DFT results

Task: estimate the PBE result for a (110)-oriented FePt2Hg surface (space group P4/mmm) (4.1 Å film).
Answer: mean distance to the nearest neighbour 2.667 Å, distance between the film's outermost nuclei 2.583 Å and shortest distance between two atoms 2.542 Å

Task: estimate the PBE result for the (001) surface of GeSiO4 (space group P21) (14.3 Å film).
Answer: mean distance to the nearest neighbour 1.667 Å, distance between the film's outermost nuclei 13.95 Å and shortest distance between two atoms 1.634 Å

Task: estimate the PBEsol result for a (010)-oriented Al4AsSb3 surface (space group Cm) (10.7 Å film).
Answer: mean distance to the nearest neighbour 2.554 Å, distance between the film's outermost nuclei 9.256 Å and shortest distance between two atoms 2.430 Å

Task: estimate the r2SCAN result for a (110)-oriented Mg4Ni3 surface (space group C2/m) (11.4 Å film).
Answer: mean distance to the nearest neighbour 2.472 Å, distance between the film's outermost nuclei 10.09 Å and shortest distance between two atoms 2.307 Å

Q: What does PBE give for a (11-20)-oriented film of PdTe (about 10 Å thick, with Pt for the outermost Pd)?
A: The mean distance to the nearest neighbour is 2.728 Å, the height between the outermost atoms is 8.595 Å and the distance from a replaced site to the nearest atom of the rest of the film is 2.680 Å.

Task: estimate the PBE result for a (11-20)-oriented hexagonal MnNiGe surface (4.1 Å film).
Answer: mean distance to the nearest neighbour 2.517 Å, distance between the film's outermost nuclei 2.475 Å and shortest distance between two atoms 2.507 Å

Task: estimate the PBE result for a (0001)-oriented film of La (about 9 Å thick, with Y for the outermost La).
Answer: mean distance to the nearest neighbour 3.547 Å, height between the outermost atoms 5.600 Å and distance from a replaced site to the nearest atom of the rest of the film 3.547 Å

Q: What does PBEsol give for a (0001)-oriented Li2AgP surface (space group P63/mmc) (15.2 Å film)?
A: The mean distance to the nearest neighbour is 2.498 Å, the distance between the film's outermost nuclei is 13.78 Å and the shortest distance between two atoms is 2.472 Å.

Q: What does PBEsol give for a (0001)-oriented Fe2S3 surface (space group R-3c) (4.6 Å film) (remark: doubtful)?
A: The mean distance to the nearest neighbour is 2.119 Å, the distance between the film's outermost nuclei is 2.675 Å and the shortest distance between two atoms is 1.907 Å.

Q: What does PBEsol give for the (001) surface of CoCu (space group Pmmn) (20.1 Å film)?
A: The mean distance to the nearest neighbour is 2.422 Å, the distance between the film's outermost nuclei is 18.77 Å and the shortest distance between two atoms is 2.402 Å.

Task: estimate the PBEsol result for a (10-10)-oriented Sc2GaN3 surface (space group P-3m1) (10.8 Å film).
Answer: mean distance to the nearest neighbour 2.047 Å, distance between the film's outermost nuclei 9.715 Å and shortest distance between two atoms 1.897 Å

Task: estimate the LDA result for a (110)-oriented chalcopyrite CuGaSe2 surface (7.8 Å film).
Answer: mean distance to the nearest neighbour 2.334 Å, distance between the film's outermost nuclei 6.561 Å and shortest distance between two atoms 2.280 Å

Q: What does PBE give for a (11-20)-oriented HfTaN2 surface (space group P-6m2) (6.1 Å film)?
A: The mean distance to the nearest neighbour is 2.095 Å, the distance between the film's outermost nuclei is 4.519 Å and the shortest distance between two atoms is 2.003 Å.

Task: estimate the r2SCAN result for a (100)-oriented HfSiSe surface (space group P4/nmm) (5.4 Å film).
Answer: mean distance to the nearest neighbour 2.640 Å, distance between the film's outermost nuclei 3.786 Å and shortest distance between two atoms 2.518 Å

Task: estimate the PBE result for a (110)-oriented surface of periclase (MgO) (16.5 Å film).
Answer: mean distance to the nearest neighbour 2.085 Å, distance between the film's outermost nuclei 14.95 Å and shortest distance between two atoms 2.019 Å

Q: What does PBEsol give for a (110)-oriented half-Heusler YNiBi surface (6.8 Å film)?
A: The mean distance to the nearest neighbour is 2.677 Å, the distance between the film's outermost nuclei is 4.869 Å and the shortest distance between two atoms is 2.583 Å.